Computed values

| compound | case | theory | remark | quadrupole coupling C_Q of ¹⁷O [MHz] |
|---|---|---|---|---|
| low-density amorphous InGaZnO<sub>4</sub> (4.75 g/cm³) | O atom (bonded to 2 Ga; to 2 Ga and 1 Zn without the defect; 3.88 Å from the defect) at interstitial H (charge +1; as a hydroxyl; nearest metals Ga at 2.3 Å, Ga at 2.6 Å, In at 2.7 Å, Ga at 2.9 Å and Ga at 3.1 Å) | HSE06 on r2SCAN geometries | such values missed their lab check; a learned potential made the glass; includes a lasting rearrangement of the glass | -5.43 |